First-principles data

Ru3Ir2Ag (space group P3m1) by DFT (PBEsol) → computed band gap 0.0 eV
CuF3 (space group P6322), -1% biaxial strain in the (10-10) plane by HSE06 hybrid DFT → computed band gap 0.4 eV
KBeAs (space group P-6m2) by DFT-LDA → computed band gap 0.8 eV
BaO2 (space group Immm) by HISS → computed band gap 4.8 eV
Pt<sub>3</sub>Ge (space group Pm-3m), same cell size and shape as Ni<sub>3</sub>Ge by OFR2 → computed band gap 0.0 eV
CaSnSe<sub>2</sub> (space group C2/m) by DFT-LDA → computed band gap 0.0 eV
Al<sub>3</sub>N<sub>2</sub>P (space group P3m1) by r²SCAN-L → computed band gap 0.0 eV
Rb<sub>2</sub>PdCl<sub>4</sub> (space group P4/mmm), same cell size and shape as K<sub>2</sub>PdCl<sub>4</sub> by DFT (PBEsol) → computed band gap 1.5 eV
Be<sub>3</sub>P<sub>2</sub> (space group P6<sub>3</sub>/mmc) by r²SCAN+D4 → computed band gap 1.5 eV
LaHf<sub>2</sub>Al<sub>4</sub> (space group I4/mmm), same cell size and shape as LaNb<sub>2</sub>Al<sub>4</sub> by TPSS → computed band gap 0.0 eV
Cs2AgI (space group R3m) by B3PW91 → computed band gap 2.5 eV
ordered Ga<sub>0.25</sub>Al<sub>0.625</sub>In<sub>0.125</sub>N (space group Pm) by BEEF-vdW → computed band gap 2.5 eV
WMo<sub>2</sub>Se<sub>2</sub>Te<sub>4</sub> (space group P-6m2), biaxially strained by -4.5% in the (0001) plane, cell otherwise fixed by DD-PBE0 → computed band gap 0.6 eV
SrTaO<sub>3</sub> (space group Imma) by HSE06 hybrid DFT → computed band gap 0.0 eV
TiSnS<sub>4</sub> (space group I-4) by r2SCAN meta-GGA → computed band gap 1.3 eV
ordered Cs<sub>0.5</sub>Rb<sub>0.5</sub>HS (space group Pm), +1.5% (100) biaxial strain by HISS → computed band gap 4.7 eV